Calculated properties

Task: estimate the rVV10 result for Ge1 Ti2 in #129 (remark: doubtful: it includes the strain energy of another functional's geometry).
Answer: relative energy E_rel (reference: P6̄2m structure) 28.40 meV/atom

Task: estimate the WC result for Si1 Ti1 Zr1 in #129 (remark: doubtful: it includes the strain energy of another functional's geometry).
Answer: relative energy E_rel (reference: P6̄2m structure) 19.69 meV/atom

Q: What does PET-OMat-S (machine-learned potential) give for Ge1 Pd2 in #129?
A: The relative energy E_rel (reference: P6̄2m structure) is 50.24 meV/atom.

Task: estimate the LDA (VWN) result for Ge1 Nb1 Ti1 in #129 (remark: doubtful: it includes the strain energy of another functional's geometry).
Answer: relative energy E_rel (reference: P6̄2m structure) 45.01 meV/atom